Computed values

We ran r²SCAN on the XPS Ti 2p signal of orthorhombic BaTi$_{4}$O$_{9}$ (BT4) (space group Pmmn, no. 59) (reference: titanium, in space group 194) and found that its E$_{B}$ referred to the valence-band maximum (VBM) is 455.04 eV, its chemical shift of the core level is 1.24 eV, its initial-state CLS is -0.63 eV and its core-hole screening contribution to the binding energy shift is 1.87 eV.
We ran r²SCAN on rhombohedral MnSc$_{2}$ZrS$_{6}$ (space group R3, no. 146) (at a temperature of 600 K) and found that its a-axis lattice thermal conductivity of a single 100 nm grain is 1.3 W/mK, its lattice thermal conductivity κ$_{L}$ of an individual 100 nm crystallite along the b axis is 1.3 W/mK and its intragranular κ$_{lat}$ along the c axis (grain size 100 nm) is 1.4 W/mK.